First-principles data

Within PBEsol, P(Si) (site 1 of 15) in ordered Ge0.0625Si0.9375 (P3m1, No. 156) (1 in every 45 substituted) (remark: doubtful) is found to have a net spin moment of the cell of 0.321 μB and a largest spin moment on one atom of 0.017 μB.